Computed values

DFT (r2SCAN) gives the Y-Pd-Ga compound YPd2Ga [#194] a main component V_zz of the EFG tensor at Y of -4.84 ×10²¹ V/m², an EFG asymmetry parameter η at the Y site of 0.00, a main component V_zz of the EFG tensor at Ga of 9.56 ×10²¹ V/m², an EFG asymmetry parameter η at the Ga site of 0.00, a magnitude of e²qQ/h at the Ga site of 39.5 MHz and a highest nuclear quadrupole resonance frequency of gallium of 19.8 MHz.
DFT (r2SCAN) predicts that the Ca-Zr-Zn compound CaZrZn2 [#123] has a mean Bader charge on calcium atoms of 1.29 e, a mean Bader charge on zirconium atoms of 1.16 e and a mean Bader charge on zinc atoms of -1.23 e.